Calculated properties

bare cubic TaN(100), distorted, O atom (bonded to Ta of the surface) of reacted N2O (split into N2 (on Ta) and O (on Ta)), coverage 0.65 per nm² by r2SCAN on r2SCAN+rVV10 geometries (remark: the thin slab distorts; the surface is metastable, as it has a lower form; other products may be lower) -> Bader charge of O (ground state) -0.95 e, Bader charge of O (with the core hole, counting its charge) -0.62 e, adsorbate's gain of Bader electrons with the core hole (which overstates the charge transfer) 0.72